According to RPBE on r2SCAN geometries, a Moᵢ center in NTi (No. 225) (remark: not checked against measurements) has an impurity formation energy of Mo with μ_Mo = E_bulk(Mo) of 9.92 eV.

At the r²SCAN level, a Clᵢ center in AlRu (No. 221) (most stable position, Cl coordination: 2 Al + 4 Ru, Cl precursor: HCl, by-product: H₂) (remark: not checked against measurements) shows a dissolution energy neglecting zero-point vibrations of 5.59 eV and a solution energy E_sol including zero-point energy of 5.62 eV.

At the r2SCAN+rVV10 level, one H2 molecule in TiO₂ with an amorphous structure (most stable location in one simulation box, center-to-nearest-atom distance in undisturbed glass: 2.49 Å, shortest contact: H···O 2.33 Å) (remark: not checked against measurements; a learned potential made the glass) shows a ΔE_sol (free gas → dissolved state, negative if exothermic) of 0.01 eV and a solution-energy zero-point correction ΔE_ZPE of 0.15 eV.

At the r²SCAN level, O trapped at a vacancy of Ti in Ti2N (P42/mnm) (O next to 5 Ti and 2 N, including the vacancy's formation, O taken from O2 gas, removed Ti referred to the pure element) (remark: not checked against measurements) shows a dissolution energy neglecting zero-point vibrations of -0.89 eV and a solution energy E_sol including zero-point energy of -0.87 eV.

At the r²SCAN level, interstitial Li in amorphous ZnSnO₃ (total charge +1, E_F halfway between the band edges, sample mean over cells with the metal at each cell's lowest-energy site) (remark: not checked against measurements; a learned potential made the glass) shows a solution energy with bulk lithium as the reference state of -3.48 eV and a dissolution energy with respect to a free Li atom of -5.05 eV.

At the r²SCAN level, a Cuᵢ center in N₃Nb₄ (No. 139) (remark: not checked against measurements) shows an impurity formation energy of Cu with μ_Cu = E_bulk(Cu) of 2.95 eV.

At the r2SCAN+rVV10 on rescaled r2SCAN geometries level, a Nᵢ center in Rh (No. 225) (ground-state site, N–Rh coordination number 6, nitrogen uptake from NH₃ with H₂ evolution) (remark: the same calculation in r2SCAN missed its lab check on heats of solution) shows a dissolution energy neglecting zero-point vibrations of 2.66 eV and a solution energy E_sol with r²SCAN ZPE of 2.23 eV.

According to RPBE on rescaled r2SCAN geometries, P bound to the Ni vacancy in AlNi (No. 221) (P adjacent to 8 Al and 6 Ni, including the cost of creating the vacancy, PH₃ as P source with H₂ as by-product, elemental reservoir for the removed Ni) (remark: not checked against measurements) has a dissolution energy neglecting zero-point vibrations of 2.19 eV and a solution energy E_sol with r²SCAN ZPE of 2.00 eV.